r2SCAN meta-GGA gives Sn3Pd4MgLa2 in P-4m2, No. 115 an interband ε2 (0.5 eV) of 97, an interband ε2 (0.75 eV) of 41, an interband ε2 (1 eV) of 23, an interband ε2 (1.25 eV) of 18, an interband ε2 (1.5 eV) of 14 and an interband ε2 (2 eV) of 13.